compound	case	functional	remark	result
the reaction IrCp(CO)2* → Ir(cyclo[CCHCHCHCH])(CO)2* + H* on Ir(111) precovered with 1.2 (Cp) per nm²	1.61 nm² cell	r2SCAN+rVV10//rev-vdW-DF2	the same calculation in rev-vdW-DF2 missed its lab check on clean surfaces' barriers; an adsorbate's ring lies on the surface, and has nearly left its metal	forward barrier Ea,fwd, referenced to the adsorbed reactant 0.66 eV
a shorted capacitor of polar (Pca21) Hf0.5Zr0.5O2 (111) between Ir(111) electrodes	6 cation planes thick, ordered alloy, fcc Ir strained to fit the film, abrupt single-domain model, polarization counted from cubic fluorite, with 1/2 O added for each outermost cation at its top interface, polarized away from the top interface	r2SCAN+rVV10	not checked against measurements	electric field in the film perpendicular to the interfaces (positive in the polarisation direction) -4.1 MV/cm
argutite (GeO2)	pair made of Al on the Ge site and Ga on the Ge site, charge 0, spin 1, about Cs symmetry, nucleus: Ga with 6 O at 1.87 to 2.06 Å, part of the defect, 2.06 Å from the atom with the most spin	HSE06 hybrid DFT	-	⁶⁹Ga quadrupolar coupling constant CQ 19.6 MHz; nuclear quadrupole coupling asymmetry η 0.49; net unpaired spin inside the atomic Voronoi polyhedron -0.011 electrons; local s-channel spin population (PAW-sphere projection) -0.005 electrons; PAW-sphere p spin population of the atom -0.010 electrons; atomic d spin population ρd (PAW sphere) -0.002 electrons
rearranged form of amorphous InGaZnO4 with OH, then modified (added HF: 0.9 per nm²)	recoil ejection of F from the surface, kick along the outward normal to the F atom, which has 1 F-Ga bond to the surface and lies 0.22 Å below the highest atom, 1.16 nm² cell at 0 K	r2SCAN molecular dynamics	not checked against measurements; a learned potential made the glass	estimated outward kinetic energy Ek retained by the fluorine atom after ejection by a recoil of 6.012 eV 0.31 eV; estimated outward kinetic energy Ek retained by the fluorine atom after ejection by a recoil of 8.412 eV 2.58 eV
β-Si3N4(0001) with 6.0 NH2 and 6.0 NH per nm²	band of the rock of CH3 bonded to Si (the higher in wavenumber of 2 such; 2 modes per cell) at the reacting site after the step N-H* + SiMe2(NMe2)2 → N-SiMe2(NMe2)* + HNMe2, 1.5 nm² cell	r2SCAN+rVV10	such values missed their lab check in r2SCAN+rVV10; the product may have lower forms	lowest harmonic frequency in the band 842 cm^-1; harmonic wave number of the uppermost mode in the band 856 cm^-1
Ge(100)-(2×1), with one H on each dimer atom	recoil ejection of H from the surface, kick 50° from the outward normal at a random open azimuth to the H atom, which has 1 H-Ge bond to the surface and is outermost, 1.28 nm² cell at 0 K	r2SCAN meta-GGA	on a coarse k-mesh that may miss the band edges	calculated initial band gap of the slab (before the kick) 1.39 eV
bare Si0.5Ge0.5(100) in the p(2×2) buckled-dimer reconstruction	surface Ge atom (bonded to Si and 2 Ge, and to O of the adsorbate; 3.3 Å below the adsorbate-free surface's top heavy atom) beside reacted O2 (split into O (on Si) and O (on Ge and Si)), adsorbate coverage of 0.82 per nm²	r2SCAN on r2SCAN+rVV10 geometries	one random arrangement of the alloy; other products may be lower	ground-state QTAIM charge of Ge 0.28 e; net Bader charge of the core-ionized germanium atom, core-hole charge included 0.00 e
single Pt adatom at a close-packed step on vicinal Ta(110)	-	transition-state theory on PBEsol	the same calculation in r2SCAN+rVV10 missed its lab check on barriers	hopping rate per path for step descent at 25 °C 2e-08 s⁻¹; hopping rate per path for step descent at 100 °C 0.00019 s⁻¹; hopping rate per path for step descent at 250 °C 6.4 s⁻¹; hopping rate per path for step descent at 400 °C 2100 s⁻¹